Simulation summary

NaBa3Gd3Si6O20 (space group Ama2, orthorhombic) by r²SCAN => principal component of the electric field gradient at the sodium site -0.74 ×10²¹ V/m², asymmetry parameter of the electric field gradient at Na 0.51, Na quadrupolar coupling constant CQ (absolute value) 1.86 MHz, highest Na NQR frequency 0.969 MHz